DFT results

compound, space group, method, remark, result
Sc2Mg2CuAu2Zn, No. 115, r2SCAN meta-GGA, -, minimum magnesium–gold bond distance d_min 2.82 angstrom; minimum magnesium–copper bond distance d_min 2.82 angstrom; minimum scandium–gold bond distance d_min 2.82 angstrom; minimum scandium–copper bond distance d_min 2.82 angstrom; minimum magnesium–zinc bond distance d_min 2.85 angstrom
Ca2InIrO6 (calcium indium iridium oxide), No. 14, r2SCAN shifted to the HSE06 gap, -, 589 nm refractive index for polarization 38° off the c-axis 2.20; index of refraction at 33° to the b-axis for a wavelength of 589 nm 2.48; refractive index n at 31° from [100] (λ = 589 nm) 2.68
InGeTe3, P21/m, HSE06 hybrid DFT, -, computed energy gap 0.00 eV
Mg2Cr3TiS8 (magnesium chromium titanium sulfide), No. 166, r2SCAN meta-GGA, -, saturation magnetization 0.43 T
TlMn3O8 (thallium manganese oxide), No. 12, r2SCAN+U, -, computed insulating-spin bandgap 2.37 eV
ordered AgIn0.5Al0.5, No. 25, r2SCAN meta-GGA, -, 3p orbital population per Al atom (occupied states) 2.3; mean energy of the filled aluminum 3p states measured from the Fermi level -3.89 eV
intermetallic Y2Ni3RuGa4, No. 115, r2SCAN meta-GGA, -, bulk modulus B_0 126 GPa
intermetallic LaFe6Sn6, No. 191, r2SCAN meta-GGA, -, largest local spin moment inside an integration sphere 2.85 Bohr magnetons; energy of the most stable non-altermagnetic spin configuration with respect to the most stable altermagnetic one -273 meV per magnetic atom
LaZn2As2, P-3m1, r2SCAN meta-GGA, -, 5d orbital population per La atom (occupied states) 2.3; mean energy of the filled lanthanum 5d states measured from the Fermi level -3.33 eV; 4f orbital population per La atom (occupied states) 0.2; mean energy of the filled lanthanum 4f states measured from the Fermi level -2.28 eV; 3d orbital population per Zn atom (occupied states) 10; mean energy of the filled zinc 3d states measured from the Fermi level -8.20 eV
YMn2CP, Cmcm, r2SCAN meta-GGA, -, mean energy of the filled phosphorus 3p states measured from the Fermi level -4.76 eV
Ba3Rh6PtB2 (barium rhodium platinum boride), No. 166, r2SCAN meta-GGA, -, computed energy gap 0.00 eV
SrWON2, No. 29, r2SCAN meta-GGA, -, EFG tensor eigenvalue V_zz for O 5.88 ×10²¹ V/m²; η_Q(O) 0.28; magnitude of e²qQ/h at the O site 3.64 MHz; highest NQR transition frequency for O 1.07 MHz
LiHo4Ge4 (lithium holmium germanide), No. 62, r2SCAN meta-GGA, -, nearest-neighbour Ge–Ge distance 2.52 angstrom; minimum lithium–germanium bond distance d_min 2.67 angstrom; minimum holmium–germanium bond distance d_min 2.83 angstrom
intermetallic Co4PtAl5, No. 123, r2SCAN meta-GGA, -, bulk modulus B_0 184 GPa
Cs3Li2PuCl9 (cesium lithium plutonium chloride), No. 164, r2SCAN+rVV10, -, electron density-of-states effective mass 6.9 m₀; effective density of states in the conduction band at 300 K 4.6e+20 cm^-3; ΔE to next CB (same spin) 0.19 eV; separation between the spin-up and spin-down conduction band minima 1.07 eV; hole mass 2.9 m₀; valence-band density-of-states effective mass 6.7 m₀
intermetallic SrPt2Bi2, No. 129, r2SCAN+rVV10, -, mean Bader atomic volume of strontium 20.3 Å3; mean Bader atomic volume of platinum 27.3 Å3; mean Bader atomic volume of bismuth 25.8 Å3
Nb3V, Fm-3m, r2SCAN meta-GGA, -, E_form 0.03 eV/atom
CaMnSnBr6 (calcium manganese tin bromide), No. 163, r2SCAN+U+rVV10, -, mean atomic volume 30.9 Å³ per atom
intermetallic Sr2RhAuAl4, No. 38, r2SCAN meta-GGA, -, Sr 4d partial density of states at the Fermi level per eV per Sr atom 0.47; Rh 4d partial density of states at the Fermi level per eV per Rh atom 0.35; Au 5d partial density of states at the Fermi level per eV per Au atom 0.068; Al 3p partial density of states at the Fermi level per eV per Al atom 0.42
BaCoIrP2 (barium cobalt iridium phosphide), No. 119, r2SCAN meta-GGA, -, bulk modulus B_0 103 GPa
intermetallic Hf2FeZn, No. 123, r2SCAN meta-GGA, -, absorptive part ε_2 of the interband dielectric function averaged from 800 to 2500 nm 30
La4Bi2SbSe, P2/m, r2SCAN+rVV10, -, D(E_F) 0.31 per eV per atom
Ce2PICl, P3m1, r2SCAN+rVV10, -, minimum cerium–chlorine bond distance d_min 2.91 angstrom; minimum cerium–phosphorus bond distance d_min 2.91 angstrom; minimum cerium–iodine bond distance d_min 3.23 angstrom
BaSiAs3, No. 1, r2SCAN+rVV10, -, second-order elastic constant C45 -0.9 GPa; second-order elastic constant C46 -0.5 GPa; second-order elastic constant C56 -0.5 GPa
intermetallic Sr3Ag4In4, No. 71, r2SCAN meta-GGA, -, "color coordinate L* 86; CIELAB a* (+ red, − green) -1; yellowness (b*) 17; chroma C* 17"
Pd2Pt4In2B (palladium platinum indium boride), No. 139, r2SCAN meta-GGA, -, interband contribution to ε_2 at 3 eV 9.5; interband contribution to ε_2 at 5 eV 7.4
intermetallic YScInAl, No. 99, r2SCAN meta-GGA, -, 4d orbital population per Y atom (occupied states) 2.2; mean energy of the filled yttrium 4d states measured from the Fermi level -2.07 eV; 3d orbital population per Sc atom (occupied states) 1.9; mean energy of the filled scandium 3d states measured from the Fermi level -1.79 eV; 5s orbital population per In atom (occupied states) 1.2; mean energy of the filled indium 5s states measured from the Fermi level -6.10 eV
C8H10K2N2Zn, No. 15, r2SCAN+rVV10 shifted to the HSE06 gap, -, long-wavelength refractive index 1.62; electronic dielectric constant 2.61; refractive index at 589 nm 1.64; long-wavelength refractive-index anisotropy 0.045; refractive-index anisotropy at 589 nm 0.049; ν_d 35
rubidium tetrathiotungstate, No. 62, r2SCAN+rVV10 shifted to the HSE06 gap, -, n_a(589 nm) 2.36; refractive index along the b axis at 589 nm 2.41; RI at 589 nm (along c) 2.39
intermetallic Ba2Mg6CuZn, No. 225, r2SCAN meta-GGA, -, "color coordinate L* 80; CIELAB a* (+ red, − green) 0.00; yellowness (b*) -2; chroma C* 2"
YAg(SeO4)2, No. 148, r2SCAN meta-GGA, -, energy above the hull (EAH) 50 meV atom⁻¹; cohesive energy 4.23 eV/atom; theoretical density 4.78 g/cc
intermetallic Pt2InSn, No. 187, r2SCAN meta-GGA, "metallic, and in good metals electrons carry most of the heat", Pugh's ratio B/G 3.37; speed of longitudinal sound waves 3.90 km s⁻¹; transverse elastic wave velocity v_t 1.80 km s⁻¹; Debye sound velocity v_D 2.02 km s⁻¹; Debye temperature T_D 221 K; lower limit of lattice thermal conductivity 0.56 W/(m K)